crystal	system	theory	remark	result
the gas-phase silylation SiCl4 + SiH4 → SiH3SiCl3 + HCl	-	PW6B95-D3(BJ)//ωB97X-D3(BJ)	not checked against measurements	activation enthalpy ΔH‡ at 298 K for the singlet pathway from isolated reactants 255.1 kJ mol⁻¹
SiHCl₃ + HI → SiHCl₂I + HCl (gas-phase protonolysis)	-	ωB97M-V//ωB97X-D3(BJ)	this method missed its lab check on activation energies	activation enthalpy ΔH‡ at 298 K for the singlet pathway from isolated reactants 168.0 kJ mol⁻¹
gas-phase abstraction Pt(CH3)2(cod) + CH3 → Pt(CH2)(CH3)(cod) + CH4	cod: 1,5-cyclooctadiene	PW6B95-D3(BJ)//ωB97X-D3(BJ)	the same calculation in ωB97M-V missed its lab check on activation energies	enthalpy barrier at 298 K with respect to the free reactants on the doublet potential energy surface 32.7 kJ mol⁻¹
gas-phase oxidative-addition pathway from Ru(CH₂CHCHCH₂)(CO)₂ + NH₃ to RuH(CH₂CHCHCH₂)(NH₂)(CO)₂	-	ωB97M-V//ωB97X-D3(BJ)	this method missed its lab check on activation energies; part of the path wasn't followed, so the barrier may be higher	activation enthalpy ΔH‡ at 298 K for the singlet pathway from isolated reactants 88.6 kJ mol⁻¹
gas-phase abstraction from PtCl₂(CO)₂ by SiCl₃ to form PtCl(CO)₂ and SiCl₄	-	PW6B95-D3(BJ)//ωB97X-D3(BJ)	the same calculation in ωB97M-V missed its lab check on activation energies; strong spin-orbit coupling is left out	enthalpy barrier at 298 K with respect to the free reactants on the doublet potential energy surface -46.9 kJ mol⁻¹
the gas-phase reaction Sc(N(CH3)2)3 → Sc(CH3NCH2)(N(CH3)2) + HN(CH3)2	-	rev-vdW-DF2//PBE0-D3(BJ)	the same calculation in ωB97M-V missed its lab check on main-group barriers; the saddle lies below the separated products	ΔH‡(298 K), single step 134.3 kJ mol⁻¹
the gas-phase reaction NbH(OEt)4 → Nb(OEt)3 + EtOH	-	ωB97M(2)//PBE0-D3(BJ)	not checked against measurements; the saddle lies below the separated products	one-step activation enthalpy at 298 K 200.5 kJ mol⁻¹
gas-phase reaction SiMe3(NHSiMe3) + HF → SiMe2F(NHSiMe3) + CH4	-	ωB97M(2)//PBE0-D3(BJ)	not checked against measurements; the barrier from the reactants' complex may be much higher	enthalpy of activation at 298 K (one step, relative to separated reactants) 127.0 kJ mol⁻¹